Computed values

Crystal	Space group	System	Method	Theoretical VBM–CBM gap [eV]
GaAl2Sb3	#156	under 4 GPa pressure	HSE06@PBE	1.45
KNbH3	Pm-3m	-	RPBE	0.00